Computed values

clean Ru(0001) surface, surface Ru atom (bonded to H and 9 Ru, and to C of the adsorbate; level with the adsorbate-free surface's top heavy atom; one of 4 alike) beside intact adsorbed Mo(C6H6)2, 0.99 nm⁻² coverage; PBEsol ΔSCF on r2SCAN+rVV10 geometries (remark: its lab check passed, but had no case like this; partly dissociated, with a bond stretched by over 18%; at best metastable, as a reacted form is lower); core-level Ru 3d5/2 binding energy (from the Fermi level, calibrated to one measured line) 279.69 eV; core-level Ru 3d5/2 binding-energy shift (relative to the substrate's own line) -0.30 eV
the aqueous cleavage of the Si-O bond of Si(OSiH3)F2-OSiH3 (a cluster model of SiO2) by HF, 1 further explicit water, etchant at 1 mol/L, associative path; PBE0-D3(BJ)/SMD//B3LYP-D4 (remark: this method missed its lab check); Gibbs energy barrier at 25 °C (largest rise from the reactants or any minimum reached first) 54.7 kJ/mol; log10 of the Eyring rate per bond in s⁻¹ (25 °C, 1 mol/L of etchant) 3.2
InGaZnO4 quenched into the amorphous state at 3 K ps⁻¹, In atom (bonded to 5 O; to 6 O without the defect; 2.99 Å from the defect) at an O vacancy (charge +2; the missing O was bonded to 1 In, 1 Ga and 2 Zn; nearest metals Zn at 1.8 Å, Zn at 1.8 Å, Ga at 2.7 Å, In at 3.0 Å and Zn at 3.0 Å); LAK on r2SCAN geometries (remark: such values missed their lab check, which had only other elements; a learned potential made the glass; includes a lasting rearrangement of the glass); quadrupole coupling C_Q of ¹¹⁵In -278 MHz
gas-phase dissociative ionization e⁻ + InMeCl2 → InCl2 + CH3⁺ + 2 e⁻; ωB97M-V//ωB97X-D3(BJ) (remark: not checked against measurements); thermochemical threshold energy at 0 K 12.44 eV
cubic yttria (Ia-3, #206), Y-site vacancy, charge +2, spin 3/2, on the Y site with 6 O at a mean 2.28 Å, about C2 symmetry, nucleus: Y with 6 O at 2.22 to 2.32 Å, 2.29 Å from the atom with the most spin, mean of 2 alike; r2SCAN on HSE06 geometries (remark: the state is in doubt; the ground state is unsure); net spin on the atom (in its Voronoi cell) -0.011 electrons
bare GaN(10-10) surface, ordered monolayer of the thiol C8H18S (R-SH → RS* + H*, R = octyl, H* on a surface anion), coverage 3.04 molecules nm⁻², 1 per surface cell; optB88-vdW on rev-vdW-DF2 geometries (remark: this kind of calculation missed its lab check; such changes were mostly too negative); change in work function on coating (the step in the vacuum level, with no band bending) -0.23 eV
bare TiN(100) surface, reaction RuO4 → RuO3* + O* at a full inhibitor layer of butanethiol (bound by BuSH → C4H9S* + ½ H2; 5.6 per nm²), 1.78 nm² periodic slab model; optB88-vdW//r2SCAN+rVV10 (remark: not checked against measurements; a surface atom is drawn up, over an unknown barrier; from a constrained structure, not a true saddle; other bonds change too; the inhibitors move aside, over an unknown barrier; the reference layer relaxed to a lower form; the top may be a constrained point on the way into the layer); transition-state energy (relative to the separated reactants) 0.85 eV; shift of the transition-state energy by the inhibitor (inhibited less uninhibited surface, each at its best site) 6.92 eV
clean W(110) surface, reaction HfCp(NMe2)3 → C11H22HfN3* + H* (by C-H scission; HfCp(NMe2)3 = (cyclopentadienyl)tris(dimethylamido)hafnium) at a full inhibitor layer of trimethoxy(phenyl)silane (bound by SiPh(OMe)3 → SiC9H13O3* + ½ H2; 1.3 per nm²), less one molecule per cell,, supercell area 1.48 nm², p_gas = 10 Pa; transition-state theory on optB88-vdW//r2SCAN+rVV10 (remark: not checked against measurements; a spectator ligand has slipped on or left its metal; an unconfirmed saddle; assumes that the H is carried off; with estimated vibrations); log10 of the net rate per site in s⁻¹, ignoring competing reactions (150 °C) 4.1; log10 of the net rate per site in s⁻¹, ignoring competing reactions (250 °C) 3.6; log10 of the net rate per site in s⁻¹, ignoring competing reactions (350 °C) 2.1
NiCl2 in its bulk form (R-3m), etch reaction NiCl2(s) + TMEDA(g) → NiCl2(TMEDA)(g) (TMEDA = tetramethylethylenediamine); r2SCAN+rVV10; overall reaction energy per atom removed 0.12 eV
hexagonal lanthana, H–vacancy complex (H(i)–V(O)), defect charge: -2, total spin: 3/2, site: O, coordination: 4 La, mean distance: 2.39 Å, approx. point group: C3v; DD-PBE0 on HSE06 geometries (remark: the ground state is unsure); net spin on all the H atoms 0.32 electrons; net spin on all the La atoms 1.71 electrons; net spin on all the O atoms 0.97 electrons
the gas-phase ion-pair formation e⁻ + HCO → CO⁺ + H⁻ + e⁻; r2SCAN-D4//ωB97X-D3(BJ) (remark: not checked against measurements); thermochemical threshold energy at 0 K 14.10 eV
gas-phase reaction HfCl3(acac) → HfCl2(acac) + Cl, acac: acetylacetonato; ωB97M-V//PBE0-D3(BJ) (remark: not checked against measurements); bond dissociation enthalpy at 298 K 431.8 kJ/mol; Gibbs energy of reaction at 298 K and 1 bar 395 kJ/mol; Gibbs energy of reaction at 500 K and 1 bar 369 kJ/mol; Gibbs energy of reaction at 700 K and 1 bar 342 kJ/mol